{"formula": "Ta at the Σ11 (113)[1-10] symmetric tilt grain boundary in fcc Cu", "case": "one solute atom per 0.85 nm²", "xc": "DFT (PBEsol)", "remark": "the same calculation in r2SCAN missed its lab check", "segregation energy from a substitutional site in bulk Cu (negative if bound) (most stable site) [eV]": -0.30}